compound	system	theory	remark	E_slab+ads − E_slab − E_ads,free [eV]
Me2S2 adsorbed on α-cristobalite SiO2(101) with 4.9 single silanols per nm²	coverage 0.61 per nm², intact	ωB97M-V//r2SCAN+rVV10	the same calculation in r2SCAN+rVV10 missed its lab check	-0.55